DFT results

compound, space group, method, atomic volume [Å3/atom]
AuGaZr2O6, "Pmm2, orthorhombic", GGA-PBEsol, 13.6